Simulation summary

Calculations on InGaAlP3 (Imm2) (+2% biaxial (001) strain at constant perpendicular cell length) with PBE (remark: doubtful) yield a static k value of 13.4.
With r2SCAN, we obtain for ordered GeS0.5Se1.5 (C2) (+1.6% axial strain in the [001] direction) a static k value of 8.8.
With PBE+D3(BJ), we obtain for beta-PbF2 (2.5 GPa) a static k value of 22.1. In the lab, PbF2 (fluorite, Fm-3m) at ambient pressure shows a static permittivity of 29 (single crystal, 298 K).
With PBEsol, we obtain for TiSiC2 (R3m) (on the lattice of ZrSiC2) (remark: doubtful) a static k value of 21.7.